Computed values

## Cs3Fe3O12Se2 (C2)
PBE results
magnetic moment: 0.00 μB per atom